When the (100) face of YbFe₂Ge₂ (I4/mmm, no. 139) (5.8 Å slab) is calculated with r²SCAN (remark: 4f moments left out), the net magnetic moment μ is 0.80 Bohr magnetons per atom.